Simulation summary

Within GLLB-SC, ScPb2SbO6 (Imm2, orthorhombic) is found to have a calculated smallest direct gap of 4.989 eV.